Calculated properties

[PBE0-D3(BJ)/SMD//B3LYP-D4 with no outer waters] the aqueous conversion of [Zr(C2H3O2)(OH)2(H2O)5]⁺ (dodecahedral, singlet, ligand bound by 1 carboxyl O) to [Zr(C2H3O2)(OH)2(H2O)4]⁺ (dodecahedral, singlet, ligand bound by 2 carboxyl O), balanced by liquid water; ligand, in any protonation state: acetate (remark: not checked against measurements): standard Gibbs energy difference (products − reactants) at 25 °C = -14.0 kJ mol⁻¹
[HSE06] monoclinic gallia, Hf–Ca complex (Hf_Ga–Ca_Ga), charge +1, spin 1/2, on the Ga site with 6 O at a mean 2.00 Å and the Ga site with 6 O at a mean 2.00 Å, about C1 symmetry, nucleus: Ca with 6 O at 2.15 to 2.31 Å, part of the defect, 2.29 Å from the atom with the most spin (remark: the isotropic part lacks core polarization): ⁴³Ca principal hyperfine constant A_1 (smallest in magnitude) = 1.45 MHz, principal ⁴³Ca hyperfine coupling of middle magnitude = 2.71 MHz, largest-magnitude principal value of the ⁴³Ca hyperfine tensor = 2.77 MHz
[r2SCAN+rVV10] bulk GeO2 (P42/mnm), etch reaction GeO2(s) + 4 Hacac(g) → Ge(acac)4(g) + 2 H2O(g): energy of the overall reaction per atom removed = 1.31 eV
[r2SCAN on PBEsol geometries] YSi (Cmcm), randomly placed Si vacancies, 6.2 per 100 lattice sites, or 12% of the Si sites, begun with parallel moments (remark: this functional tends to overestimate metals' moments; relaxed without spin): mean absolute local magnetic moment = 0.04 μ_B, largest local magnetic moment magnitude = 0.41 μ_B
[HSE06] hexagonal lanthanum(III) oxide (P-3m1), Al–Al complex (Al_La–Al_La), charge +1, spin 1/2, about C1 symmetry, nucleus: La with 7 O at 2.31 to 2.75 Å, 2.75 Å from the atom with the most spin (remark: the isotropic part lacks core polarization): ¹³⁹La isotropic hyperfine coupling constant = -8.98 MHz, lanthanum-139 axial hyperfine parameter b (with A∥ = a + 2b) = 20.3 MHz
[r2SCAN+rVV10] amorphous hydrogenated silicon with 10 at.% hydrogen content (simulated as H12Si108), reaction Si-H + HBr → Si-Br + H2 of one molecule with one Si-H bond, at one 1.5 Å bond picked as typical, with the attacked Si bonded to H at 1.50, Si at 2.38, Si at 2.39 and Si at 2.41 Å, and the leaving H to 1 Si (remark: barely checked against measurements; a learned potential made the glass; some cells of the glass have a lower form; probably about 0.2 eV too low, to judge by coupled cluster on molecules): transition-state energy relative to the gas-phase molecule and pristine glass = 1.31 eV
[rev-vdW-DF2] reaction Hf(HN(CH3)2)(NH2)(Cp)* → Hf(NH2)(Cp)* + HN(CH3)2* on Hf/N-terminated HfN(100): r(Hf···N) of the scissile bond in the transition structure = 3.12 Å, rigid-slab imaginary frequency at the first-order saddle point, given as a positive number = 47 cm-1, net Bader charge of the adsorbate at the transition state = -0.09 e, ZPE difference between transition state and initial state = -0.03 eV
[r2SCAN+rVV10] bare GaN(10-10), band of the symmetric C-H stretch of CH3 bonded to N (8 modes per cell) at the reacting site after the step Hf(NMe2)4 → Hf(NMe2)3* + NMe2*, 1.0 nm² cell (remark: the product may have lower forms): mean bond distance of the stretching bonds = 1.100 Å, bond-projected interatomic force constant in Cartesian coordinates = 27.9 eV/Å²